First-principles data

At the ωB97X-D3(BJ) level, gaseous GaCl2(iPr-amd)⁺ (doublet, cation of: dichloro(N,N'-diisopropylacetamidinato)gallium) shows a distance from central Ga to ligand Cl of 2.104 Å, a distance from central Ga to ligand N of 2.049 Å, an angle between two Ga–Cl bonds of 128 °, a smallest Cl–Ga–N bond angle of 111 °, a widest angle at gallium between Ga–Cl and Ga–N bonds of 113 ° and an angle between two Ga–N bonds of 63 °.